DFT results

Within EAM (force field), a (110)-oriented surface of tetragonal WTa5 (P4/mmm) (9.2 Å film) is found to have a surface energy of 2.0 J/m2.